Calculated properties

monoclinic hafnium oxide, nearest-neighbor Ba_Hf–Sn_Hf pair, charge -1, spin 1/2, about C1 symmetry, nucleus: Hf with 8 O at 2.05 to 2.85 Å, 2.14 Å from the atom with the most spin by hybrid DFT (HSE06) (remark: the isotropic part lacks core polarization) => Hf-177 isotropic HFCC -10.5 MHz, ¹⁷⁷Hf dipolar HFC A_dip (A∥ = A_iso + 2A_dip) -0.53 MHz